Q: What does DFT (PBEsol) give for the O_N defect in gallium nitride (GaN) [#36] (+1.5% biaxial strain in the (11-20) plane, 1/16 doping) (remark: doubtful: it includes the strain energy of another functional's geometry)?
A: The substitution energy is -1.02 eV.

Q: What does PBE+D3(BJ) give for the Sn_Ga defect in ordered In₀.₅Ga₀.₅Se [#186] (-1.5% biaxial strain in the (0001) plane, 1/8 doping) (remark: doubtful)?
A: The substitution energy is 1.27 eV.

Q: What does PET-MAD-S 1.6 (machine-learned potential) give for the Na_Ca defect in CaCu₅ [#191] (substituted fraction x = 1/6)?
A: The substitution energy is 1.20 eV.

Task: estimate the DFT (PBEsol) result for the La_Sr defect in tetragonal strontium disilicide (substituted fraction x = 1/10).
Answer: substitution energy -0.97 eV

Task: estimate the revTPSS result for the Pd_Ru defect in NiRuSi₄ [#123] (substituted fraction x = 1/4) (remark: doubtful: it includes the strain energy of another functional's geometry).
Answer: substitution energy 0.05 eV

Q: What does MACE-MPA-0 (machine-learned potential) give for the Cd_In defect (site 3 of 6) in As₂In₃Sb [#6] (substituted fraction x = 1/12)?
A: The substitution energy is 0.04 eV.

Q: What does PBE+D3(BJ) give for the Sb_Te defect in MoS₃TeW [#156] (substituted fraction x = 1/4)?
A: The substitution energy is 0.89 eV.

Task: estimate the PBE+D3 result for the Cd_Al defect (site 1 of 4) in Al₇As₆P [#8] (substituted fraction x = 1/14).
Answer: substitution energy 1.48 eV